DFT results

crystal; symmetry; case; method; mean outward displacement of first-shell atoms from the defect site [angstrom]; maximum atomic displacement in the host lattice [angstrom]
Ta2VC3; P-3m1; neutral tantalum on the vanadium site (Ta(V)), 24-atom simulation cell; PBE; 0.039; 0.042
ordered SnSe0.5S1.5; P-3m1; neutral selenium on the tin site (Se(Sn)) (next to 4 S and 2 Se), 36-atom simulation cell; PBE+D3(BJ); -0.039; 0.050
ordered Ga0.5Al0.5P0.5As0.5; Pmm2; neutral gallium on the arsenic site (Ga(As)), 32-atom simulation cell; r2SCAN; 0.017; 0.193
ordered Bi2Se0.5S0.5; P-3m1; neutral bismuth vacancy defect (Vac(Bi)) (next to 3 Bi and 3 S), 36-atom simulation cell; PBE+D3(BJ); -0.204; 0.396
LaNiSi; I4_1md; neutral lanthanum vacancy defect (Vac(La)), 30-atom simulation cell; LDA; 0.005; 0.067
SiGe7; P-42m; neutral Si vacancy, under -1.5% of biaxial strain in the (001) plane, 32-atom cell; PBE; -0.335; 0.413
Co2ZrSi2; I4/mmm; neutral zirconium vacancy defect (Vac(Zr)), 25-atom simulation cell; PBEsol; -0.002; 0.064
Ti3AlN4; P3m1; neutral aluminum vacancy defect (Vac(Al)), 32-atom simulation cell; PBEsol; 0.329; 0.846
ordered Hf0.875Zr0.125C; P4/mmm; neutral carbon vacancy defect (Vac(C)) (site 3 of 4), 32-atom simulation cell; PBE; 0.073; 0.082
B2NP; R3m; neutral B vacancy (next to 3 N and 1 P), 28-atom cell; LDA; 0.226; 0.384
ThSc3As4; Pm-3m; neutral Sc vacancy, 32-atom cell; r2SCAN; 0.104; 0.123
t-zirconia; -; neutral oxygen vacancy defect (Vac(O)), 24-atom simulation cell; LDA; -0.042; 0.081